Computed values

Task: estimate the r²SCAN+rVV10 result for Ba4Co2S4I5 (space group I4/m).
Answer: site-projected magnetic moment of S 0.05 Bohr magnetons

Task: estimate the r2SCAN result for GdNiP (space group P63/mmc).
Answer: site-projected magnetic moment of Ni -0.10 Bohr magnetons and site-projected magnetic moment of P -0.05 Bohr magnetons

Q: What does r2SCAN give for Y2Mg2In (space group Cmmm)?
A: The site-projected magnetic moment of Y is 0.34 Bohr magnetons and the site-projected magnetic moment of Mg is 0.05 Bohr magnetons.

Task: estimate the r²SCAN+U result for CsPu(SO4)2 (space group R-3).
Answer: site-projected magnetic moment of Pu 4.46 Bohr magnetons